Relaxed structures from a DFT study of Te on Ge's site at the 30° Shockley partial in Ge (Fd-3m)

They can include metastable forms and reference structures, such as a clean host or a free molecule. Learned potentials proposed many of the starting structures, and made any amorphous part.

The defect in the perfect supercell (Ge575Te, charge +1, net moment 1 μB), relaxed in r2SCAN:
576
Lattice="20.8635 -19.6703 0 20.8635 19.6703 0 0 0 16.0607" pbc="T T T"
Ge 20.864 -17.21 0.001
Ge 23.182 -16.394 0.001
Ge 16.227 -13.929 0.001
Ge 23.178 -13.936 0.001
Ge 18.545 -13.112 0.001
Ge 25.495 -13.12 0.001
Ge 11.591 -10.653 0
Ge 18.543 -10.654 0
Ge 25.489 -10.661 0.001
Ge 13.908 -9.835 0
Ge 20.86 -9.836 0
Ge 27.808 -9.844 0.004
Ge 13.908 -7.377 0
Ge 20.857 -7.378 0
Ge 27.782 -7.386 0.007
Ge 9.274 -6.557 0.001
Ge 16.225 -6.558 0
Ge 23.173 -6.557 0
Ge 30.089 -6.544 0.046
Ge 9.273 -4.1 0.001
Ge 16.226 -4.1 0
Ge 23.175 -4.099 0
Ge 37.101 -4.083 0.019
Ge 4.64 -3.279 0.001
Ge 11.591 -3.281 0.001
Ge 18.543 -3.281 0.001
Ge 25.491 -3.276 0.002
Ge 32.426 -3.241 0.046
Ge 4.637 -0.821 0.001
Ge 11.59 -0.824 0.001
Ge 18.545 -0.824 0.001
Ge 25.495 -0.818 0
Ge 32.45 -0.785 0.006
Ge 39.415 -0.813 0.003
Ge 0.006 0.002 0.002
Ge 6.955 -0.004 0.001
Ge 13.908 -0.006 0.001
Ge 20.862 -0.002 0
Ge 27.811 0.005 0.002
Ge 34.776 0.011 0.004
Ge 6.952 2.453 0.001
Ge 13.909 2.452 0.002
Ge 20.864 2.455 0.001
Ge 27.816 2.463 0.001
Ge 34.773 2.47 0.001
Ge 9.271 3.269 0.002
Ge 16.228 3.268 0.002
Ge 23.181 3.277 0.001
Ge 30.132 3.285 0.001
Ge 37.093 3.284 0.001
Ge 9.267 5.726 0.003
Ge 16.233 5.725 0.004
Ge 23.184 5.735 0.001
Ge 30.135 5.742 0
Ge 11.589 6.538 0.003
Ge 18.549 6.547 0.002
Ge 25.5 6.557 0.001
Ge 32.453 6.56 0
Ge 11.579 8.998 0.019
Ge 18.557 9.005 0.007
Ge 25.502 9.014 0.001
Ge 13.917 9.762 0.017
Ge 20.872 9.832 0.002
Ge 27.819 9.836 0.001
Ge 20.876 12.29 0.004
Ge 27.82 12.293 0.001
Ge 16.298 13.128 0.017
Ge 23.19 13.114 0.002
Ge 23.186 15.571 0.002
Ge 18.561 16.398 0.003
Ge 14.047 12.195 0.22
Ge 19.706 -16.39 2.009
Ge 19.702 -13.932 2.008
Ge 26.654 -13.939 2.009
Ge 15.068 -13.111 2.008
Ge 22.02 -13.115 2.009
Ge 15.067 -10.653 2.008
Ge 22.017 -10.658 2.008
Ge 28.966 -10.665 2.012
Ge 10.431 -9.834 2.008
Ge 17.384 -9.835 2.008
Ge 24.334 -9.838 2.009
Ge 10.433 -7.377 2.008
Ge 17.383 -7.377 2.007
Ge 24.324 -7.38 2.011
Ge 31.285 -7.394 2.021
Ge 12.749 -6.558 2.008
Ge 19.7 -6.558 2.008
Ge 26.637 -6.556 2.017
Ge 5.797 -4.1 2.009
Ge 12.749 -4.1 2.008
Ge 19.701 -4.101 2.008
Ge 26.649 -4.098 2.008
Ge 33.625 -4.084 2.021
Ge 8.115 -3.281 2.009
Ge 15.067 -3.281 2.008
Ge 22.018 -3.279 2.008
Ge 28.966 -3.272 2.016
Ge 35.94 -3.265 2.022
Ge 1.164 -0.818 2.01
Ge 8.114 -0.824 2.009
Ge 15.068 -0.824 2.008
Ge 22.02 -0.821 2.008
Ge 28.972 -0.813 2.008
Ge 35.936 -0.807 2.012
Ge 3.481 0 2.01
Ge 10.431 -0.007 2.009
Ge 17.385 -0.005 2.008
Ge 24.337 0.001 2.008
Ge 31.286 0.018 2.017
Ge 38.255 0.006 2.01
Ge 3.477 2.457 2.009
Ge 10.431 2.45 2.01
Ge 17.388 2.452 2.009
Ge 24.34 2.459 2.008
Ge 31.292 2.474 2.011
Ge 38.251 2.464 2.009
Ge 5.795 3.274 2.009
Ge 12.749 3.268 2.01
Ge 19.705 3.273 2.009
Ge 26.656 3.28 2.009
Ge 33.612 3.285 2.01
Ge 12.75 5.725 2.013
Ge 19.709 5.731 2.01
Ge 26.659 5.738 2.008
Ge 33.613 5.742 2.008
Ge 8.11 6.547 2.01
Ge 15.074 6.528 2.018
Ge 22.025 6.554 2.009
Ge 28.976 6.56 2.008
Ge 15.086 8.984 2.033
Ge 22.029 9.012 2.01
Ge 28.977 9.017 2.008
Ge 10.421 9.821 2.022
Ge 17.396 9.826 2.012
Ge 24.345 9.834 2.01
Ge 17.421 12.285 2.033
Ge 24.346 12.292 2.01
Ge 19.732 13.116 2.018
Ge 26.662 13.114 2.009
Ge 19.714 15.574 2.013
Ge 22.03 16.395 2.01
Ge 33.593 -6.544 2.061
Ge 20.864 -17.211 4.016
Ge 23.182 -16.393 4.016
Ge 16.226 -13.931 4.016
Ge 23.179 -13.935 4.016
Ge 18.544 -13.113 4.016
Ge 25.497 -13.117 4.016
Ge 11.59 -10.653 4.016
Ge 18.542 -10.655 4.015
Ge 25.493 -10.659 4.016
Ge 13.908 -9.834 4.016
Ge 20.859 -9.836 4.016
Ge 27.81 -9.839 4.018
Ge 13.907 -7.377 4.015
Ge 20.855 -7.379 4.017
Ge 27.808 -7.381 4.016
Ge 9.275 -6.558 4.016
Ge 16.224 -6.558 4.015
Ge 23.17 -6.557 4.018
Ge 30.124 -6.554 4.022
Ge 9.274 -4.1 4.016
Ge 16.225 -4.1 4.015
Ge 23.176 -4.099 4.015
Ge 30.132 -4.097 4.017
Ge 37.1 -4.096 4.023
Ge 4.64 -3.279 4.017
Ge 11.591 -3.282 4.016
Ge 18.543 -3.282 4.015
Ge 25.493 -3.276 4.016
Ge 32.446 -3.269 4.022
Ge 4.639 -0.821 4.017
Ge 11.591 -0.825 4.016
Ge 18.545 -0.825 4.015
Ge 25.495 -0.818 4.016
Ge 32.453 -0.81 4.016
Ge 39.413 -0.816 4.017
Ge 0.004 0.002 4.017
Ge 6.956 -0.003 4.016
Ge 13.909 -0.006 4.016
Ge 20.861 -0.002 4.015
Ge 27.812 0.004 4.016
Ge 34.771 0.007 4.019
Ge 6.954 2.454 4.016
Ge 13.91 2.451 4.017
Ge 20.864 2.455 4.016
Ge 27.816 2.462 4.016
Ge 34.772 2.465 4.016
Ge 9.272 3.271 4.017
Ge 16.23 3.264 4.02
Ge 23.18 3.278 4.015
Ge 30.131 3.287 4.018
Ge 37.091 3.282 4.016
Ge 9.27 5.729 4.017
Ge 16.236 5.719 4.024
Ge 23.184 5.735 4.016
Ge 30.134 5.744 4.017
Ge 11.589 6.545 4.018
Ge 18.549 6.549 4.018
Ge 25.5 6.557 4.016
Ge 32.453 6.56 4.016
Ge 11.591 9.003 4.023
Ge 18.554 9.008 4.021
Ge 25.503 9.014 4.016
Ge 13.908 9.825 4.021
Ge 20.871 9.832 4.018
Ge 27.819 9.837 4.015
Ge 13.922 12.283 4.035
Ge 20.881 12.29 4.024
Ge 27.822 12.294 4.015
Ge 16.235 13.116 4.021
Ge 23.195 13.114 4.021
Ge 23.187 15.572 4.017
Ge 18.553 16.396 4.018
Ge 19.705 -16.391 6.023
Ge 19.702 -13.933 6.023
Ge 26.655 -13.938 6.023
Ge 15.067 -13.111 6.023
Ge 22.02 -13.115 6.023
Ge 15.066 -10.654 6.023
Ge 22.017 -10.657 6.023
Ge 28.972 -10.662 6.023
Ge 10.432 -9.834 6.023
Ge 17.383 -9.835 6.023
Ge 24.334 -9.837 6.022
Ge 10.432 -7.377 6.023
Ge 17.38 -7.378 6.022
Ge 24.332 -7.379 6.022
Ge 31.291 -7.383 6.021
Ge 12.749 -6.558 6.024
Ge 19.695 -6.558 6.022
Ge 26.649 -6.556 6.021
Ge 33.606 -6.553 6.022
Ge 5.799 -4.099 6.024
Ge 12.749 -4.101 6.024
Ge 19.701 -4.1 6.023
Ge 26.653 -4.098 6.022
Ge 33.616 -4.094 6.021
Ge 8.116 -3.28 6.024
Ge 15.067 -3.282 6.023
Ge 22.018 -3.279 6.022
Ge 28.969 -3.274 6.022
Ge 35.932 -3.272 6.024
Ge 1.162 -0.819 6.024
Ge 8.115 -0.823 6.024
Ge 15.068 -0.825 6.023
Ge 22.02 -0.821 6.022
Ge 28.974 -0.816 6.022
Ge 35.934 -0.814 6.023
Ge 3.48 -0.001 6.024
Ge 10.432 -0.005 6.024
Ge 17.387 -0.01 6.024
Ge 24.335 0.002 6.022
Ge 31.29 0.007 6.021
Ge 38.252 0.004 6.023
Ge 17.39 2.446 6.025
Ge 3.477 2.457 6.023
Ge 10.432 2.453 6.024
Ge 24.339 2.459 6.022
Ge 31.294 2.465 6.022
Ge 38.25 2.462 6.023
Ge 5.795 3.275 6.023
Ge 12.75 3.27 6.024
Ge 19.705 3.273 6.024
Ge 26.656 3.28 6.023
Ge 33.611 3.284 6.023
Ge 12.752 5.728 6.024
Ge 19.71 5.731 6.024
Ge 26.659 5.738 6.023
Ge 33.612 5.741 6.023
Ge 15.07 6.546 6.024
Ge 8.11 6.55 6.023
Ge 22.026 6.553 6.024
Ge 28.974 6.563 6.023
Ge 15.075 9.005 6.025
Ge 22.029 9.011 6.024
Ge 28.977 9.019 6.023
Ge 10.425 9.83 6.023
Ge 17.39 9.831 6.025
Ge 24.345 9.834 6.024
Ge 17.397 12.289 6.025
Ge 24.353 12.292 6.025
Ge 19.714 13.114 6.025
Ge 26.667 13.114 6.025
Ge 19.712 15.572 6.024
Ge 22.029 16.393 6.024
Ge 20.863 -17.211 8.03
Ge 23.181 -16.393 8.031
Ge 16.226 -13.931 8.03
Ge 23.178 -13.935 8.03
Ge 18.543 -13.113 8.03
Ge 25.496 -13.117 8.03
Ge 11.591 -10.653 8.03
Ge 18.542 -10.655 8.03
Ge 25.492 -10.659 8.029
Ge 13.908 -9.834 8.031
Ge 20.859 -9.836 8.03
Ge 27.809 -9.839 8.027
Ge 13.908 -7.377 8.031
Ge 20.854 -7.379 8.027
Ge 27.807 -7.381 8.026
Ge 9.275 -6.558 8.032
Ge 16.224 -6.558 8.031
Ge 23.168 -6.557 8.025
Ge 30.123 -6.555 8.021
Ge 9.274 -4.1 8.031
Ge 16.226 -4.1 8.031
Ge 23.176 -4.099 8.029
Ge 30.132 -4.097 8.028
Ge 37.099 -4.096 8.025
Ge 4.64 -3.279 8.031
Ge 11.591 -3.282 8.031
Ge 18.543 -3.282 8.032
Ge 25.492 -3.275 8.027
Ge 32.446 -3.268 8.021
Ge 4.638 -0.821 8.031
Ge 11.591 -0.824 8.031
Ge 18.546 -0.825 8.032
Ge 25.495 -0.818 8.028
Ge 32.453 -0.81 8.026
Ge 39.412 -0.817 8.029
Ge 0.003 0.002 8.031
Ge 6.956 -0.003 8.031
Ge 13.909 -0.006 8.031
Ge 20.862 -0.003 8.031
Ge 27.811 0.004 8.027
Ge 34.771 0.008 8.027
Ge 6.954 2.455 8.031
Ge 13.91 2.451 8.031
Ge 20.865 2.455 8.031
Ge 27.816 2.462 8.03
Ge 34.772 2.466 8.029
Ge 9.272 3.272 8.031
Ge 16.229 3.266 8.03
Ge 23.181 3.277 8.031
Ge 30.131 3.289 8.026
Ge 37.091 3.282 8.03
Ge 9.27 5.729 8.03
Ge 16.234 5.722 8.026
Ge 23.185 5.735 8.031
Ge 30.134 5.745 8.028
Ge 11.589 6.546 8.029
Ge 18.549 6.55 8.031
Ge 25.501 6.557 8.031
Ge 32.453 6.56 8.03
Ge 11.591 9.004 8.025
Ge 18.553 9.008 8.029
Ge 25.503 9.014 8.031
Ge 13.907 9.826 8.029
Ge 20.87 9.833 8.031
Ge 27.82 9.836 8.032
Ge 13.919 12.285 8.012
Ge 20.879 12.29 8.026
Ge 27.822 12.293 8.033
Ge 16.233 13.116 8.029
Ge 23.193 13.114 8.03
Ge 23.187 15.572 8.031
Ge 18.552 16.396 8.03
Ge 19.705 -16.39 10.038
Ge 19.702 -13.932 10.037
Ge 26.654 -13.939 10.037
Ge 15.068 -13.11 10.037
Ge 22.02 -13.115 10.037
Ge 15.067 -10.653 10.038
Ge 22.016 -10.658 10.037
Ge 28.965 -10.665 10.034
Ge 10.432 -9.834 10.039
Ge 17.384 -9.835 10.038
Ge 24.333 -9.838 10.035
Ge 10.433 -7.377 10.039
Ge 17.383 -7.377 10.038
Ge 24.322 -7.38 10.031
Ge 31.281 -7.394 10.023
Ge 12.75 -6.558 10.039
Ge 19.7 -6.559 10.038
Ge 26.633 -6.554 10.023
Ge 33.587 -6.54 9.986
Ge 5.797 -4.1 10.039
Ge 12.75 -4.1 10.039
Ge 19.702 -4.101 10.038
Ge 26.648 -4.097 10.035
Ge 33.623 -4.081 10.023
Ge 8.115 -3.281 10.039
Ge 15.067 -3.281 10.039
Ge 22.018 -3.279 10.037
Ge 28.965 -3.271 10.028
Ge 35.939 -3.264 10.027
Ge 1.163 -0.818 10.038
Ge 8.114 -0.824 10.038
Ge 15.068 -0.824 10.039
Ge 22.02 -0.821 10.038
Ge 28.971 -0.812 10.035
Ge 35.935 -0.807 10.034
Ge 3.48 0 10.038
Ge 10.431 -0.006 10.039
Ge 17.386 -0.005 10.039
Ge 24.337 0.001 10.037
Ge 31.283 0.021 10.023
Ge 38.255 0.006 10.037
Ge 3.476 2.457 10.038
Ge 10.43 2.451 10.038
Ge 17.388 2.452 10.039
Ge 24.34 2.458 10.038
Ge 31.291 2.476 10.032
Ge 38.251 2.464 10.037
Ge 5.794 3.274 10.038
Ge 12.749 3.268 10.039
Ge 19.705 3.273 10.039
Ge 26.657 3.28 10.037
Ge 33.612 3.286 10.036
Ge 12.75 5.725 10.035
Ge 19.709 5.731 10.038
Ge 26.66 5.738 10.038
Ge 33.613 5.743 10.037
Ge 8.109 6.547 10.037
Ge 15.073 6.53 10.034
Ge 22.025 6.554 10.039
Ge 28.976 6.559 10.038
Ge 15.083 8.989 10.02
Ge 22.028 9.012 10.038
Ge 28.978 9.017 10.039
Ge 10.42 9.82 10.027
Ge 17.394 9.828 10.039
Ge 24.345 9.834 10.039
Ge 17.415 12.287 10.02
Ge 24.346 12.292 10.039
Ge 19.729 13.116 10.034
Ge 26.663 13.113 10.039
Ge 19.714 15.574 10.035
Ge 22.03 16.395 10.039
Ge 14.043 12.198 11.821
Ge 20.864 -17.209 12.045
Ge 23.182 -16.393 12.046
Ge 16.227 -13.928 12.045
Ge 23.177 -13.935 12.045
Ge 18.545 -13.112 12.045
Ge 25.495 -13.119 12.044
Ge 11.591 -10.653 12.046
Ge 18.543 -10.654 12.045
Ge 25.489 -10.661 12.044
Ge 13.908 -9.835 12.046
Ge 20.86 -9.836 12.046
Ge 27.807 -9.843 12.04
Ge 13.908 -7.377 12.046
Ge 20.858 -7.379 12.045
Ge 27.776 -7.385 12.032
Ge 9.274 -6.558 12.046
Ge 16.225 -6.558 12.046
Ge 23.174 -6.557 12.043
Ge 30.083 -6.542 11.995
Ge 9.273 -4.1 12.046
Ge 16.226 -4.1 12.046
Ge 23.175 -4.1 12.044
Ge 30.114 -4.084 12.047
Ge 37.102 -4.081 12.031
Ge 4.639 -3.28 12.047
Ge 11.591 -3.281 12.046
Ge 18.543 -3.281 12.046
Ge 25.491 -3.275 12.043
Ge 32.422 -3.236 11.995
Ge 4.637 -0.822 12.046
Ge 11.591 -0.824 12.046
Ge 18.545 -0.824 12.046
Ge 25.495 -0.818 12.044
Ge 32.447 -0.78 12.033
Ge 39.415 -0.812 12.044
Ge 0.006 0.003 12.046
Ge 6.955 -0.004 12.046
Ge 13.909 -0.006 12.046
Ge 20.862 -0.003 12.046
Ge 27.811 0.005 12.043
Ge 34.775 0.012 12.041
Ge 6.952 2.453 12.046
Ge 13.91 2.452 12.046
Ge 20.864 2.455 12.046
Ge 27.816 2.463 12.045
Ge 34.773 2.47 12.044
Ge 9.27 3.268 12.046
Ge 16.228 3.268 12.047
Ge 23.181 3.277 12.046
Ge 30.133 3.285 12.044
Ge 37.093 3.285 12.045
Ge 9.266 5.725 12.044
Ge 16.233 5.725 12.045
Ge 23.184 5.735 12.046
Ge 30.136 5.742 12.046
Ge 11.587 6.536 12.045
Ge 18.55 6.548 12.046
Ge 25.5 6.557 12.046
Ge 32.454 6.56 12.046
Ge 11.578 8.996 12.031
Ge 18.556 9.006 12.043
Ge 25.503 9.014 12.046
Ge 13.914 9.765 12.039
Ge 20.872 9.832 12.046
Ge 27.819 9.836 12.046
Ge 20.875 12.29 12.045
Ge 27.82 12.294 12.046
Ge 16.294 13.131 12.039
Ge 23.19 13.113 12.048
Ge 23.185 15.571 12.046
Ge 18.561 16.4 12.045
Ge 31.03 -7.475 14.047
Ge 33.617 -3.822 14.047
Ge 19.711 -16.384 14.054
Ge 19.706 -13.928 14.053
Ge 26.645 -13.949 14.053
Ge 15.068 -13.111 14.053
Ge 22.023 -13.112 14.054
Ge 15.067 -10.653 14.053
Ge 22.019 -10.655 14.053
Ge 28.944 -10.685 14.052
Ge 10.432 -9.834 14.054
Ge 17.385 -9.835 14.053
Ge 24.336 -9.836 14.053
Ge 10.432 -7.377 14.054
Ge 17.383 -7.378 14.053
Ge 24.329 -7.379 14.052
Ge 12.749 -6.558 14.054
Ge 19.7 -6.558 14.053
Ge 26.645 -6.554 14.052
Te 33.613 -6.559 14.052
Ge 5.797 -4.099 14.054
Ge 12.749 -4.1 14.054
Ge 19.701 -4.1 14.053
Ge 26.645 -4.097 14.052
Ge 8.115 -3.28 14.054
Ge 15.067 -3.281 14.054
Ge 22.018 -3.279 14.053
Ge 28.957 -3.265 14.054
Ge 35.991 -3.236 14.055
Ge 1.16 -0.821 14.054
Ge 8.114 -0.823 14.054
Ge 15.068 -0.824 14.054
Ge 22.02 -0.821 14.053
Ge 28.97 -0.808 14.052
Ge 35.947 -0.78 14.052
Ge 3.478 -0.004 14.054
Ge 10.432 -0.005 14.054
Ge 17.386 -0.006 14.054
Ge 24.337 0.001 14.053
Ge 31.288 0.012 14.052
Ge 38.269 0.02 14.054
Ge 3.472 2.452 14.053
Ge 10.43 2.452 14.054
Ge 17.388 2.451 14.055
Ge 24.34 2.459 14.053
Ge 31.293 2.47 14.053
Ge 38.257 2.475 14.053
Ge 5.79 3.266 14.054
Ge 12.749 3.268 14.054
Ge 19.705 3.273 14.054
Ge 26.657 3.28 14.053
Ge 33.613 3.284 14.053
Ge 12.75 5.727 14.054
Ge 19.709 5.731 14.054
Ge 26.659 5.738 14.054
Ge 33.613 5.742 14.053
Ge 8.1 6.529 14.054
Ge 15.071 6.536 14.055
Ge 22.025 6.554 14.054
Ge 28.976 6.56 14.053
Ge 15.09 8.996 14.057
Ge 22.028 9.012 14.054
Ge 28.978 9.017 14.053
Ge 10.41 9.762 14.054
Ge 17.404 9.821 14.056
Ge 24.345 9.834 14.054
Ge 17.41 12.277 14.057
Ge 24.347 12.292 14.055
Ge 19.723 13.115 14.055
Ge 26.663 13.113 14.055
Ge 19.711 15.572 14.054
Ge 22.029 16.392 14.055
Ge 30.116 -4.085 16.059
